Computed values

When orthorhombic AuTaS3 (Cmcm) (at 16 GPa) is calculated with DFT (r2SCAN), the a-axis lattice constant is 3.234 Å, the b-axis length is 13.57 Å, the unit cell dimension c is 7.499 Å, the density ρ is 9.567 g cm⁻³, the ⟨dNN⟩ is 2.393 Å and the shortest S–neighbor distance in the first coordination shell is 2.287 Å.